Computed values

Task: estimate the LC-ωPBE-D3(BJ)/SMD//B3LYP-D4 result for the aqueous cleavage of the Ge-O bond of Ge(GeH3)(OH)2-OGeH3 (a cluster model of germanium's native oxide) by HF (3 further explicit waters, etchant at 1 mol/L, associative path) (remark: this method missed its lab check).
Answer: relative free energy of the product complex (PC) at 25 °C, with the sum of the isolated reactants set to zero 16.9 kJ/mol

Task: estimate the PBE0-D3(BJ)/SMD//B3LYP-D4 result for the cleavage of the Si–O bond of SiH3-OH by F⁻ in water (with 3 extra explicit water molecules and 1 M etchant, via an associative route) (remark: this method missed its lab check).
Answer: relative free energy of the product complex (PC) at 25 °C, with the sum of the isolated reactants set to zero 80.3 kJ/mol

Q: What does LC-ωPBE-D3(BJ)/SMD//B3LYP-D4 give for Si-Si scission by F⁻(aq) (Si model cluster: Si(OH)3-SiF3) (with 3 extra explicit water molecules and 1 M etchant, via an associative route) (remark: this method missed its lab check)?
A: The relative free energy of the product complex (PC) at 25 °C, with the sum of the isolated reactants set to zero is -72.6 kJ/mol.

Task: estimate the PBE0-D3(BJ)/SMD//B3LYP-D4 result for the aqueous cleavage of the B-O bond of B(OH)2-OSi(OH)3 (a cluster model of borosilicate glass) by water (6 further explicit waters, in pure water, associative path) (remark: this method missed its lab check).
Answer: relative free energy of the product complex (PC) at 25 °C, with the sum of the isolated reactants set to zero -0.2 kJ/mol

Task: estimate the ωB97M-V/SMD//B3LYP-D4 result for the aqueous SiH2(OH)-H + OH⁻ reaction (Si-H bond broken) (with 3 extra explicit water molecules and 1 M etchant, via an associative route) (remark: this method missed its lab check).
Answer: relative free energy of the product complex (PC) at 25 °C, with the sum of the isolated reactants set to zero -90.8 kJ/mol

Q: What does r2SCAN-D4/SMD//B3LYP-D4 give for aqueous etching of the Si-P bond in a SiF3-PH2 cluster modelling P-doped silicon by anionic HF2⁻ (with 3 extra explicit water molecules and 1 M etchant, via an associative route) (remark: this method missed its lab check)?
A: The relative free energy of the product complex (PC) at 25 °C, with the sum of the isolated reactants set to zero is -125.3 kJ/mol.